DFT results

Pd9Pt6Cu17 [Fm-3m]
functional: r2SCAN
rigidity modulus: 51.4 GPa
Young's modulus: 141 GPa

Tl2TeO6 [Pbcn]
functional: r2SCAN+rVV10
rigidity modulus: 42 GPa
Young's modulus: 114 GPa

Pa2GeTe [R-3m]
functional: r2SCAN+rVV10
rigidity modulus: 50 GPa
Young's modulus: 128 GPa

Na2AgGaBi2 [P3m1]
functional: r2SCAN+rVV10
rigidity modulus: 15 GPa
Young's modulus: 40 GPa

MgZnGe2As3P [P1]
functional: r2SCAN+rVV10
rigidity modulus: 37 GPa
Young's modulus: 93 GPa

NaNbO3 [P-1]
functional: r2SCAN
rigidity modulus: 12 GPa
Young's modulus: 31 GPa

Hf3TaRh [I4mm]
functional: r2SCAN
rigidity modulus: 48 GPa
Young's modulus: 129 GPa

LiYMo3O8 [P3m1]
functional: r2SCAN+rVV10
rigidity modulus: 85 GPa
Young's modulus: 221 GPa

Zr4CoPd4Pb4 [P-43m]
functional: r2SCAN
rigidity modulus: 48 GPa
Young's modulus: 128 GPa

TeSe2 [C2]
functional: r2SCAN+rVV10
rigidity modulus: 13 GPa
Young's modulus: 34 GPa

CaFe2As2 [I4/mmm]
functional: r2SCAN
rigidity modulus: 24 GPa
Young's modulus: 63 GPa

Fe3InN [Pm-3m]
functional: r2SCAN
rigidity modulus: 78 GPa
Young's modulus: 201 GPa

Fe2F7 [Imma]
functional: r2SCAN+U
rigidity modulus: 21 GPa
Young's modulus: 52 GPa

Cs2SrCdI6 [R3]
functional: r2SCAN+rVV10
rigidity modulus: 3 GPa
Young's modulus: 7 GPa

LiHg2InS4 [I-42m]
functional: r2SCAN+rVV10
rigidity modulus: 15 GPa
Young's modulus: 40 GPa

CaCu3Ni2W2O12 [Pn-3]
functional: r2SCAN
rigidity modulus: 95 GPa
Young's modulus: 245 GPa

Ba3Hf2O7 [I4/mmm]
functional: r2SCAN
rigidity modulus: 75 GPa
Young's modulus: 189 GPa

WReO6 [Fm-3m], no spin
functional: r2SCAN+U
rigidity modulus: 138 GPa
Young's modulus: 351 GPa

CsCe(BO3)F2 [P-1]
functional: r2SCAN+rVV10
rigidity modulus: 11 GPa
Young's modulus: 30 GPa

Bi4As2Te3 [P-3m1]
functional: r2SCAN+D4
rigidity modulus: 21 GPa
Young's modulus: 52 GPa

Fe3N2S [Cc]
functional: r2SCAN
rigidity modulus: 45 GPa
Young's modulus: 120 GPa

Rb2CuPd2S4 [Fmmm]
functional: r2SCAN+rVV10
rigidity modulus: 10 GPa
Young's modulus: 26 GPa

NiFeInO4 [P21/m]
functional: r2SCAN+U
rigidity modulus: 57 GPa
Young's modulus: 153 GPa

DyFeO3 [R3c]
functional: r2SCAN
rigidity modulus: 69 GPa
Young's modulus: 180 GPa